crystal  space group  functional  result
trigonal Cs1 O12 Se2 Ta3  P-3m1, trigonal  DFT (r2SCAN)  principal component of the electric field gradient at the cesium site 3.29 ×10²¹ V/m²; electric field gradient asymmetry η at the cesium nucleus 0.00; Cs quadrupolar coupling constant C_Q (absolute value) 0.273 MHz; maximum cesium nuclear quadrupole resonance (NQR) frequency 0.058 MHz; principal component of the electric field gradient at the selenium site -33.9 ×10²¹ V/m²; electric field gradient asymmetry η at the selenium nucleus 0.00
rhombohedral Cl12 Ga1 La7  R-3, rhombohedral  r2SCAN+rVV10  principal component of the electric field gradient at the gallium site 3.96 ×10²¹ V/m²; electric field gradient asymmetry η at the gallium nucleus 0.00; Ga quadrupolar coupling constant C_Q (absolute value) 16.4 MHz; maximum gallium nuclear quadrupole resonance (NQR) frequency 8.18 MHz
orthorhombic Cr1 Ru5 Sc6  Cmmm, orthorhombic  DFT (r2SCAN)  principal component of the electric field gradient at the chromium site 0.86 ×10²¹ V/m²; electric field gradient asymmetry η at the chromium nucleus 0.09; Cr quadrupolar coupling constant C_Q (absolute value) 3.12 MHz; maximum chromium nuclear quadrupole resonance (NQR) frequency 1.56 MHz
orthorhombic Ge3 La2 Rh1  Fmmm, orthorhombic  DFT (r2SCAN)  principal component of the electric field gradient at the rhodium site 12.5 ×10²¹ V/m²; electric field gradient asymmetry η at the rhodium nucleus 0.13